r²SCAN predicts that Th(CO3)2 (space group C2/c) has an energy above hull of 0.0 meV/atom, a cohesive energy of 6.63 eV/atom, a density of 5.49 g/cm³ and a formation energy with spin-orbit coupling of -2.381 eV/atom.